Calculated properties

Compound  Space group  System  Theory  Result
NaSnP  P63mc  -  BLYP  average volume per atom 28.4 Å3/atom
molybdenum diselenide (MoSe2)  -  2D form  PET-MAD-S 1.6 (machine-learned potential)  mean 2D Young's modulus 98.01 N/m